First-principles data

formula; symmetry; system; method; result
RuIrCo2; P4/mmm; -; GGA-PBE; magnetic moment 0.43 μB per atom
ZrZnP; P-62m; +2.4% uniaxial strain along [0001], other dimensions held; GGA-PBE; "mean distance to the nearest neighbour 2.556 Å; shortest distance from Zn to its first shell of neighbours 2.526 Å; longest distance from Zn to its first shell of neighbours 2.587 Å"